{"formula": "Ca2GeZn3", "sg": "Pmc2_1, #26", "xc": "HSE", "remark": "doubtful: it includes the strain energy of another functional's geometry", "formation energy from the elements [eV per atom]": -0.38}
{"formula": "Be2O7SiY2", "sg": "P-42_1m, #113", "case": "neutral interstitial yttrium, 48-atom supercell, referenced to the pure elements", "xc": "r²SCAN", "energy of formation [eV]": 7.98}
{"formula": "Au3Mg2Cu2", "sg": "I4mm", "xc": "GGA-PBEsol", "average volume per atom [Å³ per atom]": 15.7}
{"formula": "AgAuCu2In8", "sg": "I4/mmm, #139", "xc": "HSE", "formation energy from the elements [eV per atom]": -0.10}
{"formula": "SSe", "sg": "P1, #1", "case": "arsenic-on-selenium substitution (site 1 of 3), 1-in-12 replacement", "xc": "HSE06+D3(BJ)", "remark": "doubtful: a missing or small moment may come from starting with too little spin, or none", "computed largest energy gap near the Fermi level [eV]": 1.478, "computed gap between the highest occupied and lowest unoccupied levels [eV]": 0.000}
{"formula": "AuPd2Ta", "sg": "Fmmm, #69", "xc": "SevenNet-0 (machine-learned potential)", "compression modulus [GPa]": 209}
{"formula": "Sn3CuO4", "case": "F substituting for O (next to 4 Sn) in a sheet, 1 in 16", "xc": "GGA-PBEsol", "density of states within about 0.4 eV of the Fermi energy [states/eV per atom]": 0.142}
{"formula": "C6NbTi5", "sg": "P2/m, #10", "case": "oxygen-on-carbon substitution (site 2 of 4), 1-in-24 replacement", "xc": "HSE", "density of states within about 0.4 eV of the Fermi energy [states/eV per atom]": 0.174}
{"formula": "Nb2Te3", "sg": "C2/m, #12", "case": "(0 1 0) face, 7.3 Å thick film", "xc": "r²SCAN", "remark": "doubtful: it includes the strain energy of another functional's geometry", "surface energy per unit area [J/m^2]": 0.72}
{"formula": "Ti4CoNi3", "sg": "Amm2", "xc": "SevenNet-0 (machine-learned potential)", "max. Γ phonon freq. (computed cell) [cm^-1]": 259.3}
{"formula": "AlFeNiTi", "sg": "F-43m, #216", "case": "neutral nickel monovacancy, 32-atom supercell, referenced to the pure elements", "xc": "PET-OMat-S (machine-learned potential)", "energy of formation [eV]": 1.57}
{"formula": "GeZr3", "sg": "I-4, #82", "case": "niobium-on-zirconium substitution (13-fold site), 8.33% Nb doping", "xc": "r²SCAN", "density of states within about 0.4 eV of the Fermi energy [states/eV per atom]": 0.871}
{"formula": "AuBaSn", "sg": "P-6m2, #187", "case": "(11-20) face, 9.8 Å thick film", "xc": "GGA-PBEsol", "computed band gap Eg [eV]": 0.00}
{"formula": "Au3Ge2Sn2", "sg": "C2/m, #12", "case": "(0 0 1) face, 6.2 Å thick film", "xc": "HSE", "density of states within about 0.2 eV of the Fermi energy [states/eV per atom]": 0.375}
{"formula": "Mo3Nb2W4", "sg": "P-3m1, #164", "xc": "SOGGA", "density of states within about 0.4 eV of the Fermi energy [states/eV per atom]": 0.477}
{"formula": "BaP2Zr", "sg": "R-3m, #166", "case": "neutral lithium interstitial, 28-site supercell", "xc": "DFT-LDA", "remark": "doubtful: the average over energy may be far from the value at the Fermi level itself, and can even change the other way", "density of states within about 0.4 eV of the Fermi energy [states/eV per atom]": 0.225}
{"formula": "La2PbI2", "sg": "P-3m1", "case": "sheet, 2 layers", "xc": "r²SCAN+rVV10", "electron effective mass [m_0]": 0.29}
{"formula": "Ag7AuTi4", "sg": "I4mm, #107", "xc": "EAM (force field)", "θD from the mean sound velocity [K]": 237.7}
{"formula": "CuLaNiSi2", "case": "(100)-oriented film, thickness ≈ 8 Å, indices referred to the ordered cell, Ag substituted for the outermost Cu", "xc": "HISS+SOC", "density of states within about 0.2 eV of the Fermi energy [states/eV per atom]": 0.380}
{"formula": "ZrSnS2Se2", "sg": "Cm", "case": "sheet, 2 layers", "xc": "DFT-LDA", "computed band gap Eg [eV]": 0.00}
{"formula": "Se2TeZn3", "sg": "Imm2, #44", "case": "arsenic-on-selenium substitution, 1-in-10 replacement", "xc": "DFT-LDA", "remark": "doubtful: it includes the strain energy of another functional's geometry", "substitution energy [eV]": 1.79}
{"formula": "AgAuGaSc", "case": "(110)-oriented film, thickness ≈ 9 Å, Cu substituted for the outermost Ag", "xc": "HSE", "computed band gap Eg [eV]": 0.00}
{"formula": "Ta4WC2N3", "sg": "P3m1", "case": "Nb substituting for Ta (site 2 of 4), 1 in 16", "xc": "r²SCAN+SOC", "density of states within about 0.4 eV of the Fermi energy [states/eV per atom]": 0.273}
{"formula": "CrV3", "sg": "Immm, #71", "xc": "PET-OMat-S (machine-learned potential)", "shear modulus (VRH average) [GPa]": 27.79, "Young's modulus (Voigt–Reuss–Hill average) [GPa]": 79.43, "Poisson's ratio νH in the Hill approximation": 0.429, "polycrystalline longitudinal sound velocity [km/s]": 5.834, "transverse wave speed cT in a polycrystalline solid [km/s]": 2.054, "θD from the mean sound velocity [K]": 296.2}